{"compound": "monoclinic HfO2", "space_group": "P21/c", "system": "F substituting for O adjacent to La substituting for Hf, charge +1, spin 1/2, on the O site with 3 Hf at a mean 2.08 Å, about C1 symmetry, nucleus: Hf with 7 O at 2.02 to 2.46 Å, 2.04 Å from the atom with the most spin", "method": "PBEsol on HSE06 geometries", "remark": "the isotropic part lacks core polarization", "¹⁷⁷Hf isotropic hyperfine parameter a_iso [MHz]": -14.9, "dipolar ¹⁷⁷Hf hyperfine coupling constant T (A∥ = a_iso + 2T) [MHz]": -0.72}